Simulation summary

crystal; case; functional; remark; result
gaseous BH2(NHMe); name: (methylamino)borane; binary-encounter-Bethe (BEB) theory on G0W0 levels//ωB97X-D3(BJ); not checked against measurements; "total electron-impact ionization cross section at 12 eV 0.156 Å²; total electron-impact ionization cross section at 15 eV 0.884 Å²; total electron-impact ionization cross section at 20 eV 2.70 Å²; total electron-impact ionization cross section at 30 eV 5.43 Å²; total electron-impact ionization cross section at 50 eV 7.64 Å²; total electron-impact ionization cross section at 70 eV 8.10 Å²"
gaseous SbO2Cl; name: chlorodioxoantimony; binary-encounter-Bethe (BEB) theory on G0W0 levels//ωB97X-D3(BJ); not checked against measurements; "total electron-impact ionization cross section at 12 eV 0.0389 Å²; total electron-impact ionization cross section at 15 eV 1.02 Å²; total electron-impact ionization cross section at 20 eV 3.31 Å²; total electron-impact ionization cross section at 30 eV 6.50 Å²; total electron-impact ionization cross section at 50 eV 9.32 Å²; total electron-impact ionization cross section at 70 eV 10.0 Å²"
gaseous TaF4(NH2); name: amidotetrafluorotantalum; binary-encounter-Bethe (BEB) theory on G0W0 levels//ωB97X-D3(BJ); not checked against measurements; "total electron-impact ionization cross section at 12 eV 0.0370 Å²; total electron-impact ionization cross section at 15 eV 0.293 Å²; total electron-impact ionization cross section at 20 eV 2.05 Å²; total electron-impact ionization cross section at 30 eV 5.45 Å²; total electron-impact ionization cross section at 50 eV 8.96 Å²; total electron-impact ionization cross section at 70 eV 10.4 Å²"
gaseous AsH2(NH2); name: aminoarsine; binary-encounter-Bethe (BEB) theory on G0W0 levels//ωB97X-D3(BJ); not checked against measurements; "total electron-impact ionization cross section at 12 eV 0.572 Å²; total electron-impact ionization cross section at 15 eV 1.63 Å²; total electron-impact ionization cross section at 20 eV 3.43 Å²; total electron-impact ionization cross section at 30 eV 5.86 Å²; total electron-impact ionization cross section at 50 eV 7.56 Å²; total electron-impact ionization cross section at 70 eV 7.74 Å²"
gaseous Nb(O)H3; name: trihydridooxoniobium; binary-encounter-Bethe (BEB) theory on G0W0 levels//ωB97X-D3(BJ); not checked against measurements; "total electron-impact ionization cross section at 12 eV 0.0587 Å²; total electron-impact ionization cross section at 15 eV 1.17 Å²; total electron-impact ionization cross section at 20 eV 3.12 Å²; total electron-impact ionization cross section at 30 eV 5.46 Å²; total electron-impact ionization cross section at 50 eV 7.20 Å²; total electron-impact ionization cross section at 70 eV 7.60 Å²"
gaseous Mg(NCO)2; name: bis(isocyanato)magnesium; binary-encounter-Bethe (BEB) theory on G0W0 levels//ωB97X-D3(BJ); not checked against measurements; "total electron-impact ionization cross section at 12 eV 0.296 Å²; total electron-impact ionization cross section at 15 eV 1.24 Å²; total electron-impact ionization cross section at 20 eV 3.57 Å²; total electron-impact ionization cross section at 30 eV 7.19 Å²; total electron-impact ionization cross section at 50 eV 10.5 Å²; total electron-impact ionization cross section at 70 eV 11.6 Å²"
gaseous SiH(CF3); name: hydrido(trifluoromethyl)silicon; binary-encounter-Bethe (BEB) theory on G0W0 levels//ωB97X-D3(BJ); not checked against measurements; "total electron-impact ionization cross section at 12 eV 0.278 Å²; total electron-impact ionization cross section at 15 eV 0.882 Å²; total electron-impact ionization cross section at 20 eV 2.29 Å²; total electron-impact ionization cross section at 30 eV 4.98 Å²; total electron-impact ionization cross section at 50 eV 7.52 Å²; total electron-impact ionization cross section at 70 eV 8.39 Å²"
gaseous MoF5(NHMe); name: pentafluoro(methylamido)molybdenum; binary-encounter-Bethe (BEB) theory on G0W0 levels//ωB97X-D3(BJ); not checked against measurements; "total electron-impact ionization cross section at 12 eV 0.0521 Å²; total electron-impact ionization cross section at 15 eV 0.411 Å²; total electron-impact ionization cross section at 20 eV 2.85 Å²; total electron-impact ionization cross section at 30 eV 7.55 Å²; total electron-impact ionization cross section at 50 eV 12.4 Å²; total electron-impact ionization cross section at 70 eV 14.4 Å²"
gaseous LaCl3(NH3); name: amminetrichlorolanthanum; binary-encounter-Bethe (BEB) theory on G0W0 levels//ωB97X-D3(BJ); not checked against measurements; "total electron-impact ionization cross section at 12 eV 0.736 Å²; total electron-impact ionization cross section at 15 eV 3.99 Å²; total electron-impact ionization cross section at 20 eV 8.49 Å²; total electron-impact ionization cross section at 30 eV 14.3 Å²; total electron-impact ionization cross section at 50 eV 18.8 Å²; total electron-impact ionization cross section at 70 eV 19.4 Å²"
gaseous GeHF2; name: difluorogermyl radical; binary-encounter-Bethe (BEB) theory on G0W0 levels//ωB97X-D3(BJ); not checked against measurements; "total electron-impact ionization cross section at 12 eV 0.102 Å²; total electron-impact ionization cross section at 15 eV 0.322 Å²; total electron-impact ionization cross section at 20 eV 1.35 Å²; total electron-impact ionization cross section at 30 eV 3.18 Å²; total electron-impact ionization cross section at 50 eV 4.91 Å²; total electron-impact ionization cross section at 70 eV 5.52 Å²"
gaseous Ti(CF3)(OMe)3; name: trimethoxo(trifluoromethyl)titanium; binary-encounter-Bethe (BEB) theory on G0W0 levels//ωB97X-D3(BJ); not checked against measurements; "total electron-impact ionization cross section at 12 eV 0.372 Å²; total electron-impact ionization cross section at 15 eV 1.89 Å²; total electron-impact ionization cross section at 20 eV 6.13 Å²; total electron-impact ionization cross section at 30 eV 13.3 Å²; total electron-impact ionization cross section at 50 eV 20.2 Å²; total electron-impact ionization cross section at 70 eV 22.5 Å²"
gaseous CH3C≡CH; name: propyne; binary-encounter-Bethe (BEB) theory on G0W0 levels//ωB97X-D3(BJ); not checked against measurements; "total electron-impact ionization cross section at 12 eV 0.345 Å²; total electron-impact ionization cross section at 15 eV 1.05 Å²; total electron-impact ionization cross section at 20 eV 2.64 Å²; total electron-impact ionization cross section at 30 eV 5.06 Å²; total electron-impact ionization cross section at 50 eV 7.01 Å²; total electron-impact ionization cross section at 70 eV 7.39 Å²"
gaseous SiF2ClBr; name: bromochlorodifluorosilane; binary-encounter-Bethe (BEB) theory on G0W0 levels//ωB97X-D3(BJ); not checked against measurements; "total electron-impact ionization cross section at 12 eV 0.0135 Å²; total electron-impact ionization cross section at 15 eV 0.972 Å²; total electron-impact ionization cross section at 20 eV 3.27 Å²; total electron-impact ionization cross section at 30 eV 6.99 Å²; total electron-impact ionization cross section at 50 eV 10.3 Å²; total electron-impact ionization cross section at 70 eV 11.1 Å²"
gaseous NHCl; name: chlorohydridonitrogen; binary-encounter-Bethe (BEB) theory on Hartree-Fock orbitals with an ωB97M-V threshold; not checked against measurements; "total electron-impact ionization cross section at 12 eV 0.151 Å²; total electron-impact ionization cross section at 15 eV 0.670 Å²; total electron-impact ionization cross section at 20 eV 1.78 Å²"
gaseous TaO(OH)(OtBu)2; name: bis(tert-butoxo)(hydroxo)oxotantalum; binary-encounter-Bethe (BEB) theory on Hartree-Fock orbitals with an ωB97M-V threshold; not checked against measurements; "total electron-impact ionization cross section at 12 eV 0.191 Å²; total electron-impact ionization cross section at 15 eV 1.78 Å²; total electron-impact ionization cross section at 20 eV 7.77 Å²; total electron-impact ionization cross section at 30 eV 17.5 Å²; total electron-impact ionization cross section at 50 eV 26.6 Å²; total electron-impact ionization cross section at 70 eV 29.2 Å²"
gaseous GaCl3(thf); name: trichloro(tetrahydrofuran)gallium; binary-encounter-Bethe (BEB) theory on G0W0 levels//ωB97X-D3(BJ); not checked against measurements; "total electron-impact ionization cross section at 12 eV 0.376 Å²; total electron-impact ionization cross section at 15 eV 3.14 Å²; total electron-impact ionization cross section at 20 eV 8.61 Å²; total electron-impact ionization cross section at 30 eV 16.5 Å²; total electron-impact ionization cross section at 50 eV 23.0 Å²; total electron-impact ionization cross section at 70 eV 24.4 Å²"
gaseous ZrCl4(NHMe2); name: tetrachloro(dimethylamine)zirconium; binary-encounter-Bethe (BEB) theory on G0W0 levels//ωB97X-D3(BJ); not checked against measurements; "total electron-impact ionization cross section at 12 eV 0.323 Å²; total electron-impact ionization cross section at 15 eV 3.67 Å²; total electron-impact ionization cross section at 20 eV 10.0 Å²; total electron-impact ionization cross section at 30 eV 18.5 Å²; total electron-impact ionization cross section at 50 eV 25.2 Å²; total electron-impact ionization cross section at 70 eV 26.5 Å²"
gaseous InBr3(C2H4); name: tribromo(ethylene)indium; binary-encounter-Bethe (BEB) theory on Hartree-Fock orbitals with an ωB97M-V threshold; not checked against measurements; "total electron-impact ionization cross section at 12 eV 0.864 Å²; total electron-impact ionization cross section at 15 eV 3.96 Å²"
gaseous In(OAc)3; name: tris(acetato)indium; binary-encounter-Bethe (BEB) theory on G0W0 levels//ωB97X-D3(BJ); not checked against measurements; "total electron-impact ionization cross section at 12 eV 0.301 Å²; total electron-impact ionization cross section at 15 eV 2.08 Å²; total electron-impact ionization cross section at 20 eV 7.14 Å²; total electron-impact ionization cross section at 30 eV 15.5 Å²; total electron-impact ionization cross section at 50 eV 23.8 Å²; total electron-impact ionization cross section at 70 eV 26.5 Å²"
gaseous CoH2F; name: fluorodihydridocobalt; binary-encounter-Bethe (BEB) theory on Hartree-Fock orbitals with an ωB97M-V threshold; "not checked against measurements; its ionization threshold is unsure; a ground state's spin is unsure; a species has a lower, rearranged form"; "total electron-impact ionization cross section at 12 eV 0.0626 Å²; total electron-impact ionization cross section at 15 eV 0.337 Å²"
gaseous BCl2(OH); name: dichloro(hydroxy)borane; binary-encounter-Bethe (BEB) theory on G0W0 levels//ωB97X-D3(BJ); not checked against measurements; "total electron-impact ionization cross section at 12 eV 0.00723 Å²; total electron-impact ionization cross section at 15 eV 0.931 Å²; total electron-impact ionization cross section at 20 eV 3.15 Å²; total electron-impact ionization cross section at 30 eV 6.43 Å²; total electron-impact ionization cross section at 50 eV 9.27 Å²; total electron-impact ionization cross section at 70 eV 9.92 Å²"
gaseous Al(SiCl3)Cl2; name: dichloro(trichlorosilyl)aluminium; binary-encounter-Bethe (BEB) theory on G0W0 levels//ωB97X-D3(BJ); not checked against measurements; "total electron-impact ionization cross section at 12 eV 0.178 Å²; total electron-impact ionization cross section at 15 eV 2.68 Å²; total electron-impact ionization cross section at 20 eV 8.37 Å²; total electron-impact ionization cross section at 30 eV 15.7 Å²; total electron-impact ionization cross section at 50 eV 21.2 Å²; total electron-impact ionization cross section at 70 eV 22.0 Å²"